DFT results

* cubic MgLaAuGa (space group F-43m, cubic): HSE06 hybrid DFT volume 23 Å^3/atom
* tetragonal Sr2ZrTiN4 (space group P4mm, tetragonal): SevenNet-l3i5 (machine-learned potential) bulk elastic modulus 110 GPa